Calculated properties

Compound & Symmetry & Functional & Sn–S nearest-neighbor distance [angstrom] & Ag–S nearest-neighbor distance [angstrom] & Bi–S nearest-neighbor distance [angstrom] \\
\hline
rhombohedral silver bismuth tin sulfide (Ag3Bi3SnS8) & R-3m, no. 166 & r²SCAN & 2.60 & 2.76 & 2.82 \\